Q: What does r2SCAN give for LaCu2Au4 (R-3m)?
A: The D_calc is 12.94 g/cm^3, the E_compound − E_competing phases is 145 meV atom⁻¹, the cohesive energy per atom is 3.97 eV atom⁻¹ and the electronic DOS g(EF) is 0.48 per eV per atom.

Q: What does DD-r²SCANH with spin-orbit coupling give for InPaO4 (P2/c)?
A: The computed bandgap energy is 4.99 eV.

Q: What does r²SCAN+rVV10 give for Ba2GaSe3 (P2_1)?
A: The volume per atom is 30.6 Å³/atom.

Q: What does r2SCAN give for SrThN2 (R-3m)?
A: The volume per atom is 18.3 Å³/atom.